Computed values

PBEsol gives PdPt2Co3O6 in C2/m, No. 12 (-2.4% (001) biaxial strain) a volume of 10 Å³ per atom.
PBE predicts that ordered W0.75Mo0.25O3 in P4, No. 75 (uniaxial strain ∥ [001]: -2%) has a volume of 14 Å³ per atom.